Calculated properties

Hf6C5N (C2/m, no. 12)
functional: r2SCAN
volumetric mass density: 12.83 g/cm3
E_hull (compound itself excluded from the hull): -2 meV/atom
cohesive energy (E_coh): 8.02 eV per atom
D(E_F): 0.13 per eV per atom